formula & symmetry & method & compression modulus [GPa] \\
\hline
Ti7Ga2O6 & C2/m & PET-OMat-S (machine-learned potential) & 160 \\